{"compound": "anatase-phase TiO2 in which 1 Al and 1 Sb replace Ti atoms in a cell of 16 formula units", "system": "lowest-energy configuration found, zero stress, space group Pmm2, ideal anatase axes a ≤ b", "method": "PBEsol on r²SCAN+rVV10 geometries", "remark": "not checked against measurements", "average a-axis dynamical effective charge of antimony [e]": 4.43, "average Born effective charge of Sb along the b axis [e]": 5.74, "mean antimony Born dynamical charge along c [e]": 5.49, "average a-axis dynamical effective charge of oxygen [e]": -3.05, "average Born effective charge of O along the b axis [e]": -3.05, "mean oxygen Born dynamical charge along c [e]": -2.68}
{"compound": "anatase-phase TiO2 in which 1 Y and 1 Sb replace Ti atoms in a cell of 8 formula units", "system": "most stable arrangement identified, P1 cell fully relaxed at 0 GPa, ideal anatase axis convention with a ≤ b", "method": "PBEsol on r²SCAN+rVV10 geometries", "remark": "not checked against measurements", "average a-axis dynamical effective charge of antimony [e]": 6.16, "average Born effective charge of Sb along the b axis [e]": 5.52, "mean antimony Born dynamical charge along c [e]": 5.66, "average a-axis dynamical effective charge of oxygen [e]": -2.85, "average Born effective charge of O along the b axis [e]": -2.88, "mean oxygen Born dynamical charge along c [e]": -2.54}